Computed values

cubic Au in Fm-3m, #225, W diffusion by exchange with a vacancy, replacing gold, with a gold-site vacancy as its partner; r2SCAN; Bader charge on W in the most stable configuration: 1.20 e; W magnetic moment in the lowest-energy configuration: 1.57 μ_B; relaxation volume in the lowest-energy state: -7.3 Å³; nearest tungsten-gold separation in the lowest-energy state: 2.85 angstrom
Rh_i in amorphous Ta36Si14N50, atom relaxed after insertion at the largest voids, unweighted mean over sites; r2SCAN (remark: this method missed its lab check; a learned potential made the glass; the glass settled further at some sites; an estimate, as the glass settled further at some sites; single hops understate the barrier to diffusion); E_sol at the saddle point of the easiest hop, referenced to bulk Rh: 1.35 eV
H at an interstitial site in amorphous In-Ti oxide (In:Ti = 5:1 at. ratio), mean value over samples; HISS + transition-state theory with r2SCAN prefactors (remark: a learned potential made the glass; the activation energy is too high, to judge by measurements on In-Ga-Zn oxides); log₁₀(D / cm² s⁻¹) at 100 °C for EF = E_CBM, including trapping at q = -1: -19.6; log₁₀(D / cm² s⁻¹) at 200 °C for EF = E_CBM, including trapping at q = -1: -15.6; log₁₀(D / cm² s⁻¹) at 300 °C for EF = E_CBM, including trapping at q = -1: -13.0; log₁₀(D / cm² s⁻¹) at 400 °C for EF = E_CBM, including trapping at q = -1: -11.2
zinc-blende GaAs in F-43m, interstitial Ni, in the lowest form on its migration path; r2SCAN (remark: this method missed its lab check); relaxation volume in charge state 0: 7.4 Å³
trisilylamine adsorbed on hydroxylated β-Ga2O3(010), with 5.8 terminal OH and 5.8 bridging OH per nm², adsorbed as the whole molecule, 0.73 per square nanometre; rev-vdW-DF2//r2SCAN+rVV10 (remark: not checked against measurements); energy of adsorption, negative when adsorption is favorable: -0.62 eV
(001)-oriented polar orthorhombic ZrO2 (space group Pca2_1) between short-circuited (110)-oriented tungsten electrodes, 8 cation planes thick, bcc W strained to fit the film, abrupt single-domain model, polarization counted from cubic fluorite, with 1/2 O added and 1/2 H added for each outermost cation at its top interface, at the top electrode; PBEsol with a finer k-mesh on r2SCAN+rVV10 geometries (remark: the same calculation in r2SCAN+rVV10 missed its lab check; includes any change in the interface's bonding); electron barrier change ΔΦn upon polarization switching (away from the electrode minus toward it): 0.06 eV
orthorhombic HfO2 in Pca21, #29, substitutional Si on the Hf site complexed with substitutional Si on the Hf site, charge -2, C1 symmetry, local vibrational mode: the 2nd highest of 7; r2SCAN; normalized kinetic energy distribution (KED) weight in the mode for a neighboring O atom 1.64 Å away from the defect's Si: 0.38; normalized kinetic energy distribution (KED) weight in the mode for a neighboring O atom 1.63 Å away from the defect's Si: 0.19; fraction of the mode's kinetic energy on the defect Si atom that is farther from its nearest O: 0.16; mode kinetic energy fraction on the defect Si with the shorter nearest-neighbor Si–O distance: 0.09; normalized kinetic energy distribution (KED) weight in the mode for a neighboring O atom 1.69 Å away from the defect's Si: 0.05; normalized kinetic energy distribution (KED) weight in the mode for a neighboring O atom 1.68 Å away from the defect's Si: 0.03
bixbyite In2O3 in Ia-3, #206, substitutional Al on the In site complexed with substitutional Al on the In site, charge +1, spin 1/2, on the In site with 6 O at a mean 2.18 Å and the In site with 6 O at a mean 2.19 Å, about C1 symmetry, nucleus: In with 6 O at 2.11 to 2.32 Å, 2.32 Å from the atom with the most spin; HSE06 (remark: the isotropic part lacks core polarization); ¹¹⁵In hyperfine A-tensor eigenvalue with the smallest absolute value: -233 MHz; intermediate-magnitude principal value of the ¹¹⁵In hyperfine tensor: -242 MHz; ¹¹⁵In hyperfine A-tensor eigenvalue with the largest absolute value: -257 MHz